Computed values

Ge3Si4Sn (P3m1, #156) | HSE06 (remark: without LO-TO splitting) | ω_max(Γ) 474 1/cm
KAuF6 (R-3m) | optPBE-vdW (remark: without LO-TO splitting) | ω_max(Γ) 586 1/cm
AuCuSn (F-43m, #216) | r2SCAN (remark: without LO-TO splitting) | ω_max(Γ) 186 1/cm
Ba2CuHg (R3m, #160) | HSE06 (remark: without LO-TO splitting) | ω_max(Γ) 123 1/cm